{"formula": "orthorhombic C5H12Cl2N2Pd", "sg": "P2_12_12_1", "case": "under 1.5 GPa pressure", "xc": "HSE06", "computed smallest direct gap [eV]": 3.818}